According to DD-PBE0 on HSE06 geometries, a ruthenium interstitial in alpha-aluminum(III) oxide (charge +1, spin 1/2, about Ci symmetry, nucleus: Ru with 6 O at 2.08 to 2.23 Å and 2 Al at 2.23 to 2.24 Å, part of the defect and with the most spin) (remark: transition-metal guests' couplings missed their lab check; the orbital term is left out, and may be large) has an isotropic ¹⁰¹Ru hyperfine coupling a of 53.7 MHz and an axial ¹⁰¹Ru hyperfine coupling b (A∥ = a + 2b) of -33.8 MHz. According to DFT-r2SCAN, Hf_Ge at a Lomer edge dislocation in germanium (Fd-3m, cubic) (Burgers vector 1/2⟨110⟩, line along ⟨110⟩, glide plane (001), core structure: 5/7 ring, one defect per 16.1 Å of line) (remark: the crystal between the cell's cores is strongly sheared) has a distance from Hf to its nearest atom (in the bulk, charge 0) of 2.61 Å, a Löwdin charge of Hf (in the bulk, charge 0) of 0.92 e and a relaxation volume (in the bulk, charge 0) of 14.4 Å³. According to DFT-r2SCAN, GaN (P63mc) at a doping level of 2.7×10²¹ cm⁻³ (6.25% substitution of Ga by In) (periodic dopants in charge state q = 0, undoped lattice parameters from r2SCAN, w/o SOC) (remark: the same calculation in HSE06 missed its lab check) has a calculated change in the band gap on doping (between the host-like band edges) of -0.138 eV. According to transition-state theory on RPBE with PBEsol's prefactor, a single manganese adatom at a close-packed step of Ta(110) (remark: the same calculation in r2SCAN+rVV10 missed its lab check on barriers; functionals disagree on its spin) has a rate per path of hopping along the step's foot (25 °C) of 6.7e+06 s⁻¹, a rate per path of hopping along the step's foot (100 °C) of 9.4e+07 s⁻¹, a rate per path of hopping along the step's foot (250 °C) of 1.9e+09 s⁻¹ and a rate per path of hopping along the step's foot (400 °C) of 1e+10 s⁻¹. According to RPBE on r²SCAN geometries, zirconium diffusion via vacancies in molybdenum monophosphide (P-6m2, hexagonal) (replacing molybdenum, with a molybdenum-site vacancy as its partner) (remark: not checked against measurements; a structure wasn't relaxed in its final electronic state) has a solute-vacancy binding energy (positive if they attract) of 0.04 eV. According to r²SCAN+rVV10, one HF molecule in amorphous Si30B8O72 (borosilicate glass, 4 B : 15 Si) (at one cell's bottleneck, in a ring of 8 Si, 2 B and 10 O atoms, centred 2.1 Å from the nearest atom of the undisturbed glass, closest contact H to O 1.46 Å) (remark: the glass is a bond-switching model) has a length of the hop over the barrier of 4.3 Å, a largest net move of an atom of the glass in the hop over the barrier of 0.3 Å, a barrier of that single hop from its shallower side (at coarser settings) of 0.27 eV and a barrier of that single hop from its deeper side (at coarser settings) of 0.31 eV. According to HISS, W on Hf's site next to interstitial H in HfZrO4 (Pc) (net spin 1 μB at charge -2 and 0 μB at charge -3, in a metastable form at charge -2) (remark: such barriers missed their lab check, and real ones can be far lower) has a classical capture barrier from the configuration-coordinate curves (electron capture at charge -2) of 0.01 eV and a Marcus capture barrier (electron capture at charge -2) of 0.01 eV. At the HISS level, the O interstitial near the SiO2/4H-SiC(1-100) interface (1.8 Å into the 4H-SiC from interface 2, bonded to 1 C + 1 Si at charge +2, bonded to 3 Si at charge -2, Fermi level at the VBM of 4H-SiC, against O2 molecules) (remark: one site in one model; includes a wider rearrangement of the stack; not checked against measurements) shows a formation energy (charge -1) of 3.99 eV.